Within ωB97M-V/C-PCM//B3LYP-D4, the aqueous cleavage of the Si-O bond of SiH2(OH)-OSiH3 (a cluster model of hydrogen silsesquioxane) by H3PO4 (3 further explicit waters, etchant at 1 mol/L, associative path) (remark: this method missed its lab check; the change with temperature is unreliable) is found to have a log10 of the Eyring rate per bond in s⁻¹ (80 °C, 1 mol/L of etchant) of 2.1 and a log10 of the Eyring rate per bond in s⁻¹ (160 °C, 1 mol/L of etchant) of 2.1. the 180-degree domain wall lying in (100) in ferroelectric Pca21 HfO₂ (with the tetragonal pattern kept and the polar layers shifted by half a cell, strained across the polar axis by 0% along a and -3% along b) was studied in r2SCAN (remark: not checked against measurements; the cell's two walls differ), where its wall energy equals 513.2 mJ/m². the reaction of HF₂⁻ with the SiGe oxide model cluster Ge(OH)₂F-OSiH₃ in water that breaks the Ge–O bond (3 further explicit waters, etchant at 1 mol/L, an alternative to the lowest path found, associative path) was studied in r2SCAN-D4/SMD//B3LYP-D4 (remark: this method missed its lab check), where its Gibbs energy barrier at 25 °C (largest rise from the reactants or any minimum reached first) equals 31.3 kJ/mol. a 4-layer stack of MoS2 in AbA CaC AcA CaC stacking (sites lettered from the bottom, anions in capitals) was studied in rev-vdW-DF2 (remark: not checked against measurements), where its lattice constant (fixed at the lone layer's) equals 3.163 Å, its interlayer binding energy (per interface) equals 22.73 meV/Å², its electrostatic potential step (vacuum above minus below) equals 63.0 mV and its out-of-plane 2D polarization (positive upward) equals 0.558 pC/m. the bcc Mo(110) / 4 atomic planes of rock-salt TiN(001) / bcc Mo(110) junction (listed from the bottom up, matched at 7:5:7 surface cells, strained by up to 2.6%, each crystal's close-packed rows turned from the last one's by 9° then 9°) was studied in r2SCAN (remark: this method missed its lab check; an idealized interface), where its work of adhesion (between the TiN and the upper Mo) equals 2.72 J/m². Within DD-r2SCAN + one-dimensional multiphonon theory with HSE06 coupling, a mercury atom occupying a gallium lattice site (Hg_Ga) in gallium nitride (net spin 1 μB at charge 0 and 0 μB at charge -1) (remark: from an extrapolated curve; near or past the s-wave limit, so it only shows fast capture; such values missed their lab check badly, and real capture can be far faster) is found to have a direct multiphonon capture cross-section at 300 K (hole capture at charge -1) of 7.9e-15 cm². Within HSE06 ΔSCF, an O atom (bonded to 2 Si at 1.62 to 1.63 Å with an angle of 133°; 1.6 Å into the amorphous SiO2 from the SiO2/HfO2 interface nearest the channel's upper face) in a stack of HfO₂/nitrided SiO₂/Si(001) (remark: atoms' shifts narrowly missed their lab check; one small model of the interface) is found to have a core-level O 1s binding-energy shift (relative to the mean line inside the amorphous SiO2 on the channel's upper face) of 0.04 eV. Within ωB97M-V/SMD//B3LYP-D4 with no outer waters, [Ti(C₂H₅NO₂)(OH)₃(H₂O)₂]+ in aqueous media (distorted octahedral, singlet, ligand bound by 1 carboxyl O, protonated at amine N; ligand, in any protonation state: glycinate) is found to have a HOMO energy of -10.666 eV, a LUMO energy (may be a diffuse state) of 0.275 eV, a continuum solvation energy of -395.9 kJ/mol and a dipole moment (about the center of mass) of 16.82 D. Within B2GP-PLYP-D3(BJ)//ωB97X-D3(BJ), the gas-phase dissociative electron attachment e⁻ + CoCl2(NCMe) → CoCl2⁻ + MeCN (NCMe: acetonitrile) (remark: not checked against measurements; spin-contaminated) is found to have a thermochemical threshold energy at 0 K of -1.78 eV. Within HSE06, Pd₂B [Pnnm, No. 58] (r2SCAN structure, axes c < a < b) is found to have a product ρλ of resistivity and mean free path (constant mean free path, along a) of 13.3 ×10⁻¹⁶ Ω m², a product ρλ of resistivity and mean free path (constant mean free path, along b) of 7.80 ×10⁻¹⁶ Ω m², a product ρλ of resistivity and mean free path (constant mean free path, along c) of 24.0 ×10⁻¹⁶ Ω m² and a product ρλ of resistivity and mean free path (constant mean free path, from the conductivity's mean over directions) of 12.3 ×10⁻¹⁶ Ω m². Within r2SCAN, an O atom (bonded to 2 In, 1 Ga and 1 Zn; 3.37 Å from the defect) at an O vacancy (charge +2; the missing O was bonded to 1 In, 1 Ga and 1 Zn; nearest metals Zn at 2.4 Å, In at 2.9 Å, Ga at 3.2 Å, Ga at 3.3 Å and Ga at 3.4 Å) in amorphous In-Ga-Zn-O (In:Ga:Zn = 1:3:2) (remark: not checked against measurements; a learned potential made the glass; without the cell's charged background, about 0.2 eV higher per unit of positive charge; with the core hole its sign may differ) is found to have an initial-state O 1s binding-energy shift (relative to its element's mean in the defect-free film) of 0.16 eV and an initial-state O 1s binding-energy shift (relative to the same atom without the defect) of 0.15 eV. Within ωB97X-D3(BJ), gaseous CFCl2Br (name: bromodichlorofluoromethane) is found to have a Hirshfeld charge on the C atom of 0.09 e, a Hirshfeld charge on the F atom of -0.07 e, a Hirshfeld charge on each Cl atom of -0.01 e and a Hirshfeld charge on the Br atom of 0.00 e. The reaction N-H* + Hf(OiPr)4 → N-Hf(OiPr)3* + iPrOH (Hf(OiPr)4 = tetraisopropoxohafnium) at a full inhibitor layer of acetic acid (bound by AcOH + NH2* → C2H3O2* + NH3; 4.3 per nm²) on amorphous Si3N4 with 4.3 NH2 and 4.3 NH per nm² (1.16 nm² cell, gas at 10 Pa) was studied in transition-state theory on HSE06-D3(BJ)//r2SCAN+rVV10 (remark: not checked against measurements; crowded by its periodic images; its edge-sharing tetrahedra may be unusually reactive; one patch of a glass that a learned potential made; the slab has a lower form; with estimated vibrations), where its Arrhenius activation energy of the reaction from the adsorbed state (250 °C) equals 1.76 eV and its log10 of the rate constant of the reaction from the adsorbed state in s⁻¹ (250 °C) equals -3.8. a tetragonal BaTiO₃(001) film (space group P4mm) between two short-circuited RuO₂-terminated SrRuO₃(001) electrodes (17 cation planes thick, ending in BaO, at -3% biaxial strain, cubic perovskite SrRuO3 strained to fit the film, abrupt single-domain model, planes counted from the interface that the polarization points away from) was studied in r2SCAN+rVV10 (remark: not checked against measurements), where its density of states at the Fermi level in cation plane 1 equals 0.015 per eV per cation, its density of states at the Fermi level in cation plane 2 equals 0.0032 per eV per cation, its density of states at the Fermi level in cation plane 3 equals 0.00023 per eV per cation, its density of states at the Fermi level in cation plane 4 equals 3.4e-05 per eV per cation, its density of states at the Fermi level in cation plane 5 equals 1.1e-06 per eV per cation and its density of states at the Fermi level in cation plane 6 equals 1.1e-06 per eV per cation. t-phase ZrO₂ (space group P42/nmc) with 6.25 cation% Ge (clamped to the polar phase's (111) plane at -2% biaxial strain, in its own lowest orientation, one quasi-random Zr30Ge2O64 cell) was studied in r2SCAN+rVV10, where its effective coordination number of Ge equals 4.0, its mean bond length of Ge equals 1.786 Å, its effective coordination number of Zr equals 6.5, its mean bond length of Zr equals 2.138 Å, its effective coordination number of O equals 3.0 and its mean bond length of O equals 2.100 Å. the gas-phase reaction InH2(OMe) → InH + MeOH was studied in ωB97M-V//PBE0-D3(BJ) in PySCF (remark: not checked against measurements), where its reaction enthalpy at 298 K equals 38.0 kJ/mol.